rhombohedral ordered Rb0.5K0.5SrI3 in R3, neutral missing Sr atom (V_Sr) (site 2 of 2), 30-atom cell, from the pure elements
functional: PBEsol+D3(BJ)
E_form: 7.07 eV

cubic Ti6PdSn in Pm-3, neutral Sn antisite on the Ti site (Sn_Ti), 32-atom cell, from the pure elements
functional: r2SCAN meta-GGA
E_form: 0.16 eV

monoclinic ordered Ga0.625Al0.375P in Cm, neutral missing P atom (V_P) (site 5 of 8), 32-atom cell, from the pure elements
functional: DFT (PBEsol)
E_form: 3.16 eV

cubic MgHfNi4 in F-43m, neutral Ni antisite on the Mg site (Ni_Mg), 24-atom cell, from the pure elements
functional: PET-OMat-S (machine-learned potential)
E_form: 0.17 eV

cubic CoZnSb in F-43m, neutral missing Co atom (V_Co), 24-atom cell, from the pure elements
functional: MACE-MPA-0 (machine-learned potential)
E_form: -0.09 eV

tetragonal Be2Zn3SSe4 in I-4m2, neutral Be self-interstitial (Be_i), 50-atom cell, from the pure elements
functional: r2SCAN+rVV10
E_form: 3.47 eV

trigonal Pb3Sn3S4Se2 in P3m1, neutral missing Pb atom (V_Pb) (site 1 of 3), 36-atom cell, from the pure elements
functional: N12
E_form: 1.03 eV

rhombohedral Ga2NAs in R3m, neutral Ga antisite on the As site (Ga_As), 28-atom cell, from the pure elements
functional: r2SCAN meta-GGA
E_form: 1.30 eV

rhombohedral Ba2Pt6BSb in R-3m, neutral missing Ba atom (V_Ba), 30-atom cell, from the pure elements
functional: HSE06 hybrid DFT
remark: doubtful: it includes the strain energy of another functional's geometry
E_form: 3.83 eV

rhombohedral CaB2SnO6 in R-3, neutral H interstitial (H_i), 40-atom cell, from the pure elements
functional: MS0
remark: doubtful: it includes the strain energy of another functional's geometry
E_form: 2.26 eV

Sr2PdAg in P21/m, neutral Pd vacancy, 32-atom cell, from the pure elements
functional: HSE06 hybrid DFT
remark: doubtful: it includes the strain energy of another functional's geometry
E_form: 1.52 eV

TaNb2WCo8 in P3m1, neutral Co vacancy (site 2 of 4), 36-atom cell, from the pure elements
functional: PET-OMat-S (machine-learned potential)
E_form: 1.88 eV